Task: estimate the RPBE//rev-vdW-DF2 result for the surface reaction NH2N(ads) → NH2(ads) + N(ads) on ε-TaN(10-11) with N termination.
Answer: energy barrier for the surface reaction from the adsorbed initial state 0.39 eV